crystal, system, method, remark, result
amorphous indium gallium zinc oxide with an atomic ratio of In:Ga:Zn = 5:1:3, "Zn atom (bonded to 4 O; 3.24 Å from the defect) at interstitial H (charge -1; as a hydroxyl; nearest metals In at 2.4 Å, In at 2.6 Å, In at 2.6 Å, Ga at 2.7 Å and In at 3.0 Å)", LAK on r2SCAN geometries, "such values missed their lab check; a learned potential made the glass; the structure isn't a minimum in HSE06; it may ionize in a larger cell; metals trap two of the electrons, and in HSE06 such forms are almost never as stable as charge +1", zinc-67 quadrupolar coupling C_Q 17.9 MHz
a-InGaZnO₄ (cooling rate 270 K/ps), "Zn atom (neighbours O at 1.92, 1.94 and 2.00 Å; H at 1.62 Å; nearest metal Ga at 2.98 Å; 1.62 Å from the defect) at interstitial H (charge -1; as H on metal; nearest metals Zn at 1.6 Å, In at 1.8 Å, Ga at 2.5 Å, Zn at 3.0 Å and In at 3.2 Å)", LAK on r2SCAN geometries, such values missed their lab check; a learned potential made the glass; usually not the lowest form at this charge, zinc-67 quadrupolar coupling C_Q 11.0 MHz; electric-field-gradient (EFG) asymmetry η 0.61
a-Ga-Zn-O (cation ratio Ga:Zn = 1:2), "Zn atom (bonded to 4 O; 3.73 Å from the defect) at interstitial H (charge -1; as a hydroxyl; nearest metals Ga at 2.3 Å, Zn at 2.3 Å, Zn at 2.4 Å, Zn at 2.6 Å and Zn at 2.7 Å)", HSE06 on r2SCAN geometries, "such values missed their lab check; a learned potential made the glass; metals trap two of the electrons, and in HSE06 such forms are almost never as stable as charge +1; includes a lasting rearrangement of the glass", zinc-67 quadrupolar coupling C_Q -18.7 MHz
amorphous indium gallium zinc oxide with an atomic ratio of In:Ga:Zn = 1:3:6, "Zn atom (bonded to 4 O; 3.47 Å from the defect) at an O vacancy (charge 0; the missing O was bonded to 1 In, 2 Ga and 1 Zn; nearest metals Ga at 1.6 Å, Ga at 1.7 Å, Zn at 1.8 Å, In at 2.8 Å and Ga at 3.2 Å)", HSE06 on r2SCAN geometries, such values missed their lab check; a learned potential made the glass, zinc-67 quadrupolar coupling C_Q 37.1 MHz
amorphous indium gallium zinc oxide with an atomic ratio of In:Ga:Zn = 4:2:3, "Zn atom (bonded to 4 O at 1.88 to 1.99 Å), undefected host, quenched structure no. 4", HSE06 on r2SCAN geometries, such values missed their lab check; a learned potential made the glass, zinc-67 quadrupolar coupling C_Q -24.5 MHz
a-In-Zn-O (cation ratio In:Zn = 1:3), "Zn atom (bonded to 4 O; 2.58 Å from the defect) at interstitial H (charge -1; as H on metal; nearest metals Zn at 1.6 Å, Zn at 1.7 Å, Zn at 2.6 Å, Zn at 2.6 Å and Zn at 2.8 Å)", HSE06 on r2SCAN geometries, such values missed their lab check; a learned potential made the glass; usually not the lowest form at this charge; includes a lasting rearrangement of the glass, zinc-67 quadrupolar coupling C_Q -22.6 MHz
amorphous indium gallium zinc oxide with an atomic ratio of In:Ga:Zn = 1:1:4, "Zn atom (bonded to 4 O; 3.69 Å from the defect) at interstitial H (charge -1; as a hydroxyl; nearest metals Zn at 2.4 Å, Zn at 2.4 Å, Ga at 3.1 Å, In at 3.4 Å and Ga at 3.4 Å)", LAK on r2SCAN geometries, "such values missed their lab check; a learned potential made the glass; metals trap two of the electrons, and in HSE06 such forms are almost never as stable as charge +1", zinc-67 quadrupolar coupling C_Q -17.4 MHz
amorphous indium gallium zinc oxide with an atomic ratio of In:Ga:Zn = 2:1:1, "Zn atom (bonded to 4 O at 1.91 to 2.13 Å), undefected host, quenched structure no. 5", LAK on r2SCAN geometries, such values missed their lab check; a learned potential made the glass, zinc-67 quadrupolar coupling C_Q 28.6 MHz